Simulation summary

Crystal & Symmetry & Method & Result \\
\hline
VInTe$_2$O$_8$ & P2$_1$/c & r2SCAN with spin–orbit coupling & spin-splitting energy ΔE (VB) 0.00 meV; spin-splitting coefficient α$_{VB}$ 0.00 eV Å; spin splitting of the conduction band 0.00 meV; conduction band spin splitting parameter α$_c$ 0.00 eV Å \\
C$_5$H$_{10}$ClNO & P2$_1$2$_1$2$_1$ & r2SCAN with spin–orbit coupling & spin-splitting energy ΔE (VB) 4 meV; spin splitting of the conduction band 0.00 meV \\
BaSrCa2Te4 & P2/m & r2SCAN with spin–orbit coupling & spin-splitting energy ΔE (VB) 0.00 meV; spin-splitting coefficient α$_{VB}$ 0.00 eV Å; spin splitting of the conduction band 0.00 meV; conduction band spin splitting parameter α$_c$ 0.00 eV Å \\
C$_{17}$H$_{23}$Cl$_2$N$_3$O$_2$Zn & P1 & r2SCAN with spin–orbit coupling & spin-splitting energy ΔE (VB) 5 meV; spin splitting of the conduction band 0.00 meV \\
Sn$_2$IF$_3$ & C222$_1$ & r2SCAN with spin–orbit coupling & spin-splitting energy ΔE (VB) 0.00 meV; spin splitting of the conduction band 0.00 meV; conduction band spin splitting parameter α$_c$ 0.10 eV Å \\
Pb$_5$Ge$_3$O$_{11}$ & P-6 & r2SCAN with spin–orbit coupling & spin-splitting energy ΔE (VB) 0.00 meV; spin splitting of the conduction band 42 meV; conduction band spin splitting parameter α$_c$ 0.36 eV Å \\
TlUO2(HSeO3)(SeO3) & P21/c & r2SCAN with spin–orbit coupling & spin-splitting energy ΔE (VB) 0.00 meV; spin-splitting coefficient α$_{VB}$ 0.00 eV Å; spin splitting of the conduction band 0.00 meV; conduction band spin splitting parameter α$_c$ 0.00 eV Å \\
AlSiAsSe & P3m1 & r2SCAN with spin–orbit coupling & spin-splitting energy ΔE (VB) 0.00 meV; spin splitting of the conduction band 0.00 meV; conduction band spin splitting parameter α$_c$ 0.11 eV Å \\
14H-SiC & - & r2SCAN with spin–orbit coupling & spin-splitting energy ΔE (VB) 0.00 meV; spin splitting of the conduction band 0.00 meV \\
CaBeB2O5 & P21/c & r2SCAN with spin–orbit coupling & spin-splitting energy ΔE (VB) 0.00 meV; spin-splitting coefficient α$_{VB}$ 0.00 eV Å; spin splitting of the conduction band 0.00 meV; conduction band spin splitting parameter α$_c$ 0.00 eV Å \\
TlRb$_4$I$_5$ & Immm & r2SCAN with spin–orbit coupling & spin-splitting energy ΔE (VB) 0.00 meV; spin-splitting coefficient α$_{VB}$ 0.00 eV Å; spin splitting of the conduction band 0.00 meV; conduction band spin splitting parameter α$_c$ 0.00 eV Å \\
Mg2GeSe4 & Pnma & r2SCAN with spin–orbit coupling & spin-splitting energy ΔE (VB) 0.00 meV; spin-splitting coefficient α$_{VB}$ 0.00 eV Å; spin splitting of the conduction band 0.00 meV; conduction band spin splitting parameter α$_c$ 0.00 eV Å \\
Bi$_3$YS$_6$ & P2$_1$/m & r2SCAN with spin–orbit coupling & spin-splitting energy ΔE (VB) 0.00 meV; spin-splitting coefficient α$_{VB}$ 0.00 eV Å; spin splitting of the conduction band 0.00 meV; conduction band spin splitting parameter α$_c$ 0.00 eV Å \\
ZnRbIBr$_2$ & P2$_1$/m & r2SCAN with spin–orbit coupling & spin-splitting energy ΔE (VB) 0.00 meV; spin-splitting coefficient α$_{VB}$ 0.00 eV Å; spin splitting of the conduction band 0.00 meV; conduction band spin splitting parameter α$_c$ 0.00 eV Å \\
RhAgBaCl$_6$ & P312 & r2SCAN with spin–orbit coupling & spin-splitting energy ΔE (VB) 12 meV; spin splitting of the conduction band 11 meV \\
AgKC$_2$ & P4/mmm & r2SCAN with spin–orbit coupling & spin-splitting energy ΔE (VB) 0.00 meV; spin-splitting coefficient α$_{VB}$ 0.00 eV Å; spin splitting of the conduction band 0.00 meV; conduction band spin splitting parameter α$_c$ 0.00 eV Å \\
C$_{11}$H$_{15}$N$_3$O$_6$S & P2$_1$ & r2SCAN with spin–orbit coupling & spin-splitting energy ΔE (VB) 0.00 meV; spin splitting of the conduction band 0.00 meV \\
RhPSe & Pbca & r2SCAN with spin–orbit coupling & spin-splitting energy ΔE (VB) 0.00 meV; spin-splitting coefficient α$_{VB}$ 0.00 eV Å; spin splitting of the conduction band 0.00 meV; conduction band spin splitting parameter α$_c$ 0.00 eV Å \\
ordered CsSb$_{0.5}$As$_{0.5}$ & Imm2 & r2SCAN with spin–orbit coupling & spin-splitting energy ΔE (VB) 83 meV; spin splitting of the conduction band 0.00 meV \\
Ag$_2$BaSiSe$_4$ & I-42m & r2SCAN with spin–orbit coupling & spin-splitting energy ΔE (VB) 1 meV; spin-splitting coefficient α$_{VB}$ 0.11 eV Å; spin splitting of the conduction band 0.00 meV; conduction band spin splitting parameter α$_c$ 0.05 eV Å \\
C$_{14}$H$_{12}$O$_8$S$_4$ & P-1 & r2SCAN with spin–orbit coupling & spin-splitting energy ΔE (VB) 0.00 meV; spin-splitting coefficient α$_{VB}$ 0.00 eV Å; spin splitting of the conduction band 0.00 meV; conduction band spin splitting parameter α$_c$ 0.00 eV Å \\
α-Mo$_2$ZrO$_8$ & - & r2SCAN with spin–orbit coupling & spin-splitting energy ΔE (VB) 0.00 meV; spin-splitting coefficient α$_{VB}$ 0.00 eV Å; spin splitting of the conduction band 0.00 meV; conduction band spin splitting parameter α$_c$ 0.00 eV Å \\
Rb5GeP3 & Pnma & r2SCAN with spin–orbit coupling & spin-splitting energy ΔE (VB) 0.00 meV; spin-splitting coefficient α$_{VB}$ 0.00 eV Å; spin splitting of the conduction band 0.00 meV; conduction band spin splitting parameter α$_c$ 0.00 eV Å \\
InAsF$_6$ & R-3 & r2SCAN with spin–orbit coupling & spin-splitting energy ΔE (VB) 0.00 meV; spin-splitting coefficient α$_{VB}$ 0.00 eV Å; spin splitting of the conduction band 0.00 meV; conduction band spin splitting parameter α$_c$ 0.00 eV Å \\
TlCs$_3$Te$_4$ & Immm & r2SCAN with spin–orbit coupling & spin-splitting energy ΔE (VB) 0.00 meV; spin-splitting coefficient α$_{VB}$ 0.00 eV Å; spin splitting of the conduction band 0.00 meV; conduction band spin splitting parameter α$_c$ 0.00 eV Å \\
SrB5O7F3 & Cmc21 & r2SCAN with spin–orbit coupling & spin-splitting energy ΔE (VB) 0.00 meV; spin splitting of the conduction band 0.00 meV \\
ZrNBr & Pmmn & r2SCAN with spin–orbit coupling & spin-splitting energy ΔE (VB) 0.00 meV; spin-splitting coefficient α$_{VB}$ 0.00 eV Å; spin splitting of the conduction band 0.00 meV; conduction band spin splitting parameter α$_c$ 0.00 eV Å \\
Cs2Sb & Pnma & r2SCAN with spin–orbit coupling & spin-splitting energy ΔE (VB) 0.00 meV; spin-splitting coefficient α$_{VB}$ 0.00 eV Å; spin splitting of the conduction band 0.00 meV; conduction band spin splitting parameter α$_c$ 0.00 eV Å \\
WK$_2$Se$_4$ & Pnma & r2SCAN with spin–orbit coupling & spin-splitting energy ΔE (VB) 0.00 meV; spin-splitting coefficient α$_{VB}$ 0.00 eV Å; spin splitting of the conduction band 0.00 meV; conduction band spin splitting parameter α$_c$ 0.00 eV Å \\
Mg$_7$Si$_2$O$_{14}$H$_6$ phase A & - & r2SCAN with spin–orbit coupling & spin-splitting energy ΔE (VB) 0.00 meV; spin splitting of the conduction band 0.00 meV \\
PbO & Pmn2$_1$ & r2SCAN with spin–orbit coupling & spin-splitting energy ΔE (VB) 0.00 meV; spin splitting of the conduction band 250 meV \\
irarsite (IrAsS) & P2$_1$3 & r2SCAN with spin–orbit coupling & spin-splitting energy ΔE (VB) 130 meV; spin splitting of the conduction band 0.00 meV \\